PBEsol on HSE06 geometries predicts that a Mg atom occupying a Si lattice site in 4H-CSi (4H polytype, quasi-cubic (k) Si site, q = +1, S = 3/2, near-C3v symmetry) has a summed spin population Σρ(C) of 2.67 electrons, a summed spin population Σρ(Mg) of 0.12 electrons and a summed spin population Σρ(Si) of 0.21 electrons.
HSE06 predicts that antiperovskite CInSc3 (r2SCAN-optimized geometry) (remark: its Fermi surface is small, so slight doping could change this greatly) has an average Fermi velocity of 3.36 ×10⁵ m/s.
ωB97M-V/SMD//B3LYP-D4 with 12 explicit outer waters predicts that the SnCl3(OH)²⁻ ion in water solution (seesaw-shaped, spin multiplicity 1) (remark: a species often fell apart among outer waters) has a summed IAO partial charge of the outer waters of -0.53 e.
transition-state theory on r2SCAN+rVV10 gives the reaction [C2H5O]* + Hf(NMe2)4 → NMe2* + [C2H5O]Hf(NMe2)3 (Hf(NMe2)4 = tetrakis(dimethylamido)hafnium) at a full inhibitor layer of ethanol (bound by EtOH + OH* → C2H5O* + H2O; 4.5 per nm²) on m-ZrO2(-111) hydroxylated with 4.5 bridging OH nm⁻² (1.33 nm² supercell, gas pressure 10 Pa) (remark: not checked against measurements; from a constrained structure, not a true saddle; other bonds change too; with estimated vibrations) a log10 of the net turnover frequency in s⁻¹ at 150 °C, neglecting competing reactions of -16.9, a log10 of the net turnover frequency in s⁻¹ at 250 °C, neglecting competing reactions of -15.2 and a log10 of the net turnover frequency in s⁻¹ at 350 °C, neglecting competing reactions of -14.1.
LDA predicts that a rutile TiO2 supercell (8 formula units) with 1 Hf substituting for Ti (monodomain C2/m phase under (001) epitaxial strain of 0%, referred to ideal rutile axes a ≤ b, fixed-strain response at 0 K) (remark: the same calculation in r2SCAN+rVV10 missed its lab check; undoped rutile TiO2 comes out much too soft) has an average static dielectric constant of 185, an out-of-plane static dielectric constant of 222, a total (electronic + ionic) dielectric constant along a of 166, a static relative permittivity along the b axis of 166 and a static relative permittivity along the c axis of 222.
PBEsol ΔSCF on r2SCAN+rVV10 geometries predicts that a surface Ru atom (bonded to 6 Al and 4 Ru, and to 2 C of the adsorbate; 0.2 Å above the adsorbate-free surface's top heavy atom) beside intact adsorbed hexafluoroacetylacetone (enol) on clean RuAl(110) (θ = 1.00 nm⁻²) (remark: its lab check passed, but had no case like this) has a ΔBE(Ru 3d5/2) vs. the substrate peak of 0.30 eV.
LAK on r2SCAN geometries predicts that a Ga atom (bonded to 4 O; 3.03 Å from the defect) at interstitial H (charge -1; as a hydroxyl; nearest metals Ga at 2.5 Å, Zn at 2.6 Å, Ga at 2.6 Å, In at 2.8 Å and Ga at 3.0 Å) in amorphous InGaZnO4 (cooled at 270 K/ps) (remark: such values missed their lab check; a learned potential made the glass; metals trap two of the electrons, and in HSE06 such forms are almost never as stable as charge +1; includes a lasting rearrangement of the glass) has a ⁷¹Ga C_Q of 20.7 MHz.
rev-vdW-DF2//r2SCAN+rVV10 predicts that the etch step F2(g) → F (on a further Si and a further Si) + F (on the site's neighbour Si), with the surface's Si-Si parted (the first reaction of F2 near the C-Si back bond of (*Si)2(*SiF)CF; C in place of the reacting Si atom) on Si(100)-(2×1), with one F on each dimer atom (1.18 nm² cell) (remark: not checked against measurements) has an E_ads = E(surface + reactant) − E(surface) − E(reactant) of -0.10 eV and a ΔE_rxn from isolated reactants to product of -5.82 eV.